Simulation summary

At the DFT (r2SCAN) level, the (H_{i} + Va_{Ti}) complex in tetragonal strontium titanate (charge -3) (remark: such values missed their lab check, which had only other elements) shows an initial-state contribution to the Sr 3d XPS binding-energy shift from the pristine crystal, averaged over 2 atoms 3.0 Å from the defect centre of 0.03 eV, an initial-state contribution to the Sr 3d XPS binding-energy shift from the pristine crystal, averaged over 2 atoms 3.1 Å from the defect centre of 0.01 eV, a Ti 2p binding energy shift relative to defect-free bulk in the initial-state approximation (single atom 3.4 Å from the defect centre) of 0.00 eV, an initial-state contribution to the Sr 3d XPS binding-energy shift from the pristine crystal, averaged over 4 atoms 3.5 Å from the defect centre of 0.03 eV, a Ti 2p binding energy shift relative to defect-free bulk in the initial-state approximation (single atom 3.8 Å from the defect centre) of -0.58 eV and a titanium 2p initial-state chemical shift in binding energy, referenced to the perfect lattice and averaged over the 2 atoms in the lower-valued of 2 distinct sets lying 3.9 Å from the centre of the defect of -0.64 eV.